compound, symmetry, case, functional, theoretical band gap [eV]
C7H6N2, P21, -, r2SCAN+D3(BJ), 3.5
CS14, R-3m, at 1 GPa, LDA, 2.3
Ga2Pu, P6/mmm, "+2.25% biaxial strain in (11-20), no Poisson relaxation", PBEsol+SOC, 0.0
C22H12Se4, P-1, -, DD-RSH-CAM+SOC, 2.9